First-principles data

formula	symmetry	case	method	average nearest-neighbor distance d(Pb–Se) [Å]	average nearest-neighbor distance d(Pb–S) [Å]
PbS₀.₅₁₁Se₀.₄₈₉	Fm3̄m	chemically disordered alloy	r2SCAN+rVV10	3.05	2.99